DFT results

[optB88-vdW] Nb₂S₁₀Sn₃ in C2/m, [010]–[100] shear strain: +3% (remark: doubtful): reciprocal of the direction-averaged inverse hole effective mass = 0.852 m_0
[mBJ] chalcopyrite silver aluminum ditelluride, (100) in-plane biaxial strain of +1.5%: reciprocal of the direction-averaged inverse hole effective mass = 0.490 m_0